At the r2SCAN level, amorphous Zr0.9Nb0.1O1.49N0.37 on SiGe (remark: a learned potential made the glass; this method failed its lab check) shows an insulator density of 5.344 g/cm³ and an insulator's optical permittivity of 5.342. According to r2SCAN, the a-Y0.6Dy0.4O1.5/4H-SiC heterojunction (remark: a learned potential made the glass) has an insulator density of 6.194 g/cm³ and an insulator's optical permittivity of 3.771.